We ran RPBE//rev-vdW-DF2 on scission of AlCl3I* into AlCl3* and I* on γ-TiAl(110) terminated by Al (remark: this method puts whole depositions too far uphill) and found that its reaction energy (each species adsorbed separately) is -0.50 eV. When the elementary step CH2NH* + * → CHNH* + H* on W(110) is calculated with r2SCAN+rVV10//rev-vdW-DF2 (remark: not checked against measurements), the reaction energy (each species adsorbed separately) is -0.85 eV. We ran r2SCAN+rVV10//rev-vdW-DF2 on the surface reaction Al(C2H5)F_ads → AlF_ads + C2H5_ads on Al3Ti(110), Al termination (remark: this method puts whole depositions too far uphill) and found that its reaction energy (each species adsorbed separately) is 0.71 eV. We ran r2SCAN+rVV10//rev-vdW-DF2 on the reaction Ni(cyclo[CCHCHCHCH])(CH2CHCH2)* → Ni(CH2CHCH2)* + cyclo[CCHCHCHCH]* on Al/Ni-terminated NiAl(110) (remark: this method puts whole depositions too far uphill) and found that its reaction energy (each species adsorbed separately) is 0.38 eV. When the reaction Ru(tmm)(CO)3 → Ru(tmm)(CO)2* + CO (Ru(tmm)(CO)3 = tricarbonyl(trimethylenemethane)ruthenium) at a full inhibitor layer of butanoic acid (bound by nPrCOOH + OH* → C4H7O2* + H2O; 0.7 per nm²) on methyl-terminated amorphous SiO2 with residual OH (2.8 Si-CH3 and 1.4 OH per nm²), a model of SiOCH (1.45 nm² surface unit cell) is calculated with ωB97M-V//r2SCAN+rVV10 (remark: not checked against measurements; one patch of a glass that a learned potential made; the slab may have a lower form), the reaction energy (from the separated reactants to the adsorbed products) is 0.51 eV and the reaction energy (from the separated reactants to the separated products) is 0.71 eV. When the MoOF4* + B* → MoOF3* + BF* step on the (110) surface of Mo is calculated with optB88-vdW//rev-vdW-DF2 (remark: this method puts whole depositions too far uphill), the reaction energy (each species adsorbed separately) is -0.95 eV. When the reaction Ti(NH2)F2* → Ti(HF)(NH)F* on N/Ti-terminated TiN(100) is calculated with r2SCAN+rVV10//rev-vdW-DF2 (remark: this method puts whole depositions too far uphill), the reaction energy (each species adsorbed separately) is 2.33 eV. When the H-elimination step cyclo[CCCH2CH2CCHCH2CH]* → cyclo[CCCH2CH2CCCH2CH]* + H* on an Ru(0001) slab is calculated with rev-vdW-DF2 (remark: not checked against measurements), the reaction energy (each species adsorbed separately) is -0.38 eV. We ran RPBE//r2SCAN+rVV10 on the etch step (*Si)2SiCl2 → the surface without it + SiCl2(g) (SiCl2 leaving; once the site has reacted with 1 HCl) on Si(111) covered by 1 ML Cl (one per top Si atom) (surface unit cell of 1.15 nm²) (remark: r2SCAN+rVV10 missed its lab check on desorption; includes the strain of a crowded layer) and found that its reaction energy (to the separated products) is 0.20 eV and its desorption energy of the gaseous product is -0.22 eV. We ran r2SCAN+rVV10//rev-vdW-DF2 on Al–Cl bond scission in Al(Me-amd)Cl2* yielding Al(Me-amd)Cl* + Cl* on the Al/Co termination of CoAl(110) (Me-amd: N,N'-dimethylacetamidinate) (remark: this method puts whole depositions too far uphill; the slab's lower magnetic state isn't used) and found that its reaction energy (each species adsorbed separately) is -0.19 eV. We ran rev-vdW-DF2 on the dissociation of SiFI3* into SiFI2* and I* on Si-terminated hexagonal MoSi2(10-11) (remark: not checked against measurements; an adsorbate has partly split; the surface itself rearranges) and found that its reaction energy (each species adsorbed separately) is -1.45 eV. We ran r2SCAN+rVV10 on the etch step *AuCl2 + *Cl → AuCl3(g) (the Au is an adatom, and takes Cl from the terrace) on Au(111) with 3.4 Cl per nm² on its terrace (1.16 nm² cell) (remark: not checked against measurements) and found that its reaction energy (to the separated products) is 3.90 eV, its reaction energy (to the adsorbed products, before desorption) is 1.02 eV and its desorption energy of the gaseous product is 2.88 eV. We ran optB88-vdW//rev-vdW-DF2 on the elementary step CNH2* + * → NH2* + C* on Co(0001) (remark: not checked against measurements) and found that its reaction energy (each species adsorbed separately) is 0.37 eV. When CH3C(CH2)(CH3)NH2* → CH3C(CH2)CH3* + NH2* on Cu(111) is calculated with RPBE//rev-vdW-DF2 (remark: not checked against measurements), the reaction energy (each species adsorbed separately) is 0.06 eV. We ran r2SCAN+rVV10//rev-vdW-DF2 on the elementary step CHCF* + * → CCF* + H* on Ir(111) (remark: not checked against measurements) and found that its reaction energy (each species adsorbed separately) is 0.73 eV. We ran rev-vdW-DF2 on *HCHO → *HCO + *H on theta-CuAl2(001) (Al-terminated) (remark: not checked against measurements) and found that its reaction energy (each species adsorbed separately) is 0.67 eV. We ran r2SCAN+rVV10 on the reaction P=O + HF → P(F)-OH of one molecule with one P=O bond in P-doped silica glass (PSG, atomic P/Si = 1/8, Si32P4O74 supercell) (one site chosen for a low-lying TS, bond length 1.46 Å, attacked P neighbors: 4 O, double-bond O neighbors: 1 P) (remark: this method missed its lab check on reaction energies; the glass is a bond-switching model) and found that its reaction energy (from the free gas and the empty glass, negative if favourable) is -0.19 eV. We ran r2SCAN+rVV10//rev-vdW-DF2 on the reaction WCl6* + SiCl3* → WCl5* + SiCl4* on Si-terminated tetragonal WSi2(112) (remark: this method puts whole depositions too far uphill) and found that its reaction energy (each species adsorbed separately) is 0.00 eV. When the reaction [C4H9S]* + HfCl4 → Cl* + [C4H9S]HfCl3 at a full inhibitor layer of butanethiol (bound by BuSH + OH* → C4H9S* + H2O; 3.3 per nm²) on amorphous HfO2 film surface with an areal OH density of 6.7/nm² (1.19 nm² surface unit cell) is calculated with ωB97M-V//r2SCAN+rVV10 (remark: not checked against measurements; one patch of a glass that a learned potential made), the reaction energy (from the separated reactants to the separated products) is 0.37 eV. We ran ωB97M-V//r2SCAN+rVV10 on the reaction Si-H* + SiMe3(NMe2) → Si-NMe2* + SiHMe3 (SiMe3(NMe2) = (dimethylamino)trimethylsilane) on 4H-SiC(0001) surface with each outermost Si atom capped by a single H (0.98 nm² surface unit cell) (remark: not checked against measurements; on the hexagonally stacked one of this polytype's two terraces) and found that its reaction energy (from the separated reactants to the adsorbed products) is -0.12 eV, its reaction energy (from the separated reactants to the separated products) is 0.27 eV and its desorption energy of the gaseous product is 0.39 eV. We ran RPBE//rev-vdW-DF2 on the surface reaction CH3CH(CH3)NC(CH2)NCH(CH3)CH3_ads → CH3CH(CH3)NCCH2_ads + CH3CH(CH3)N_ads on CoSi2(111), Si termination (remark: not checked against measurements) and found that its reaction energy (each species adsorbed separately) is -0.47 eV. We ran rev-vdW-DF2 on the reaction Mo((CH3)3CN)2(N(CH3)2)N* → Mo((CH3)3CN)2N* + N(CH3)2* on Mo/N-terminated β-Mo2N(001) (remark: this method puts whole depositions too far uphill; the program warned about an electronic state) and found that its reaction energy (each species adsorbed separately) is 0.41 eV. When the reaction SiH* → H* + Si* on Si-terminated TaSi2(10-12) is calculated with optB88-vdW//rev-vdW-DF2 (remark: not checked against measurements), the reaction energy (each species adsorbed separately) is -0.04 eV. We ran RPBE//rev-vdW-DF2 on the Rh(CH2CHCH2)(CO)2* + H* → Rh(CO)2* + CH3CHCH2* step on the (110) surface of RhAl with mixed Al/Rh termination (remark: this method puts whole depositions too far uphill) and found that its reaction energy (each species adsorbed separately) is -0.22 eV.